{"compound": "AgCdCl3", "space_group": "P-31m", "method": "r2SCAN+D4", "mean electron effective mass [electron masses]": 0.35}
{"compound": "GaInSc5N7", "space_group": "R3m", "method": "HSE06", "mean electron effective mass [electron masses]": 0.45}
{"compound": "Zn7BeS5Se3", "space_group": "P3m1", "method": "r2SCAN", "mean electron effective mass [electron masses]": 0.19}
{"compound": "SnCdK2S3Se", "space_group": "Cm", "method": "r2SCAN", "mean electron effective mass [electron masses]": 0.29}